{"compound": "InLiSiSe4", "space_group": "I-4", "method": "DFT-HSE06", "calculated lowest direct bandgap [eV]": 2.89, "calculated band gap with SOC [eV]": 2.78}